How well do first-principles methods describe Sr2ZnSn2OS6 (P-421m)?

Band gap. Calculations give 2.69 eV with LAK, 3.18 eV with HSE06, 1.97 eV with BEEF-vdW, 3.88 eV with PBE0, 1.79 eV with optB88-vdW, 3.40 eV with B3LYP, on the r2SCAN structure, 4.00 eV with G₀W₀@HSE06, on the r2SCAN structure, 1.53 eV with vdW-DF2, 2.45 eV with r2SCAN, 1.88 eV with PBE, 5.88 eV with CAM-B3LYP, on the r2SCAN structure, 1.95 eV with RPBE, 3.88 eV with DD-r2SCANH with spin-orbit coupling, on the r2SCAN structure and 1.88 eV with vdW-DF-cx. In the lab it is 3.52 eV (tetragonal).

Lattice constant c. Calculations give 6.323 Å with AM05, 6.274 Å with PBEsol, 6.373 Å with PBE0, 6.335 Å with rev-vdW-DF2, 6.464 Å with BEEF-vdW, 6.361 Å with optB88-vdW, 6.371 Å with HSE06, 6.339 Å with r2SCAN+D4, 6.368 Å with r2SCAN, 6.386 Å with rVV10, 6.313 Å with vdW-DF3-opt2, 6.411 Å with PBE, 6.335 Å with SCAN and 6.183 Å with LDA. Experiment gives 6.33 Å (tetragonal).

Lattice constant a. Calculations give 9.688 Å with r2SCANh, 9.934 Å with vdW-DF2, 9.624 Å with PBEsol, 9.635 Å with vdW-DF-cx, 9.668 Å with optB86b-vdW, 9.712 Å with PBE0, 9.613 Å with revPBE+D3, 9.721 Å with HSE06, 9.779 Å with PBE, 9.852 Å with B3LYP, 9.514 Å with LDA, 9.613 Å with HSEsol, 9.71 Å with optB88-vdW and 9.703 Å with r2SCAN. Measurements give 9.664 Å (tetragonal).